Calculated properties

InCrGeS4 (P2/m)
functional: r2SCAN
crystal density: 3.85 g/cm³
E_hull (compound itself excluded from the hull): 146 meV atom⁻¹
cohesive energy (E_coh): 3.67 eV per atom

antifluorite Mg2Ge (Fm-3m)
functional: r2SCAN, of the electrons alone, at long wavelengths
birefringence: 0.000
refractive index (RI): 3.600
measured: refractive index 3.9 (at 550 nm, approximate value)